Simulation summary

crystal	symmetry	system	method	remark	average DOS within approximately ±0.4 eV of the Fermi level [states/eV per atom]
BaPt4In	F-43m	neutral indium-site vacancy (V_In), supercell of 24 atoms	r2SCAN	-	0.399
D022 TaPd3	I4/mmm	beryllium incorporated on the palladium sublattice (Be_Pd) (site 2 of 2), substitution level 1/27	PBEsol	-	0.410
YPt2B2C	I4/mmm	nitrogen incorporated on the carbon sublattice (N_C), doped with 20% nitrogen	PBEsol	-	0.305
Ru2B3	P6_3/mmc	yttrium incorporated on the ruthenium sublattice (Y_Ru), doped with 25% yttrium	vdW-DF2	-	0.324
Hf3W2Ti3Si8	Pm	Ga substituting for Si (site 8 of 8), 1 in 16	r2SCAN	doubtful: the cells may differ in a second way, such as a distortion that only some of them made, so their differences needn't come from the stated change	0.433
BaAl4	I4/mmm	cadmium incorporated on the aluminum sublattice (Cd_Al) (5-fold site), biaxial ε∥ = -1.5% on (001), doping level 1/20	r²SCAN+D4	-	0.243
La2Ni4InGa3	P-4m2	neutral antisite gallium on the nickel sublattice (Ga_Ni) (site 2 of 3), supercell of 30 atoms	MS1	-	0.701
A15 Nb3Ir	-	-	optB88-vdW	-	0.808
BiSbAs2	Pm	neutral antisite bismuth on the antimony sublattice (Bi_Sb), supercell of 32 atoms	OFR2	-	0.145
TiNb3C2N2	R3m	neutral N vacancy (next to 3 Nb and 3 Ti), 32-atom cell	HSE12	-	0.242
ZrMoSi4C6	Pmm2	niobium incorporated on the zirconium sublattice (Nb_Zr), substitution level 1/4	PBEsol	-	0.225
La5Pd2Al	Fmmm	Sn substituting for Al, 1 in 4	PBEsol	-	1.202
Ti5Ir3	P4/mmm	-	HSE06	-	0.376
Ti5GaSb2	I4/mcm	neutral antimony-site vacancy (V_Sb), supercell of 32 atoms	HISS	-	0.501
Ta2Ni9Al	P4/mmm	neutral Al-on-Ni antisite (site 4 of 4), 48-atom cell	SG4	-	0.831
MgScPtCu	F-43m	neutral antisite platinum on the magnesium sublattice (Pt_Mg), supercell of 32 atoms	HSE06	-	0.450